Computed values

ordered GaTe0.5Se0.5 (P63mc, No. 186) was studied in PBE+D3(BJ), where its unit-cell parameter a equals 3.937 Å and its c-axis length equals 16.41 Å. Within GGA-PBE, Li2Co3NbO8 (P63mc) is found to have a unit-cell parameter a of 5.763 Å and a c-axis length of 9.344 Å.